compound & space group & functional & remark & electron band mass [m_e] \\
\hline
Mg2CdZnTe4 & Pmm2 & mTASK & - & 0.22 \\
TeSO4 & Ima2 & DFT-PBEsol & - & 0.58 \\
Ga4PAs2Sb & I-4 & DFT-r2SCAN & - & 0.07 \\
Cs3ScF6 & I4/m & EV93 & - & 0.50 \\
half-Heusler HfPtGe & F-43m & TASK & - & 0.96 \\
B5N4Sb & I-4 & GLLB-SC & - & 0.36 \\
Na2CuTaS4 & I-42m & DFT-r2SCAN & - & 0.77 \\
Mg2SiGePSb3 & P1 & optB86b-vdW & doubtful & 0.37 \\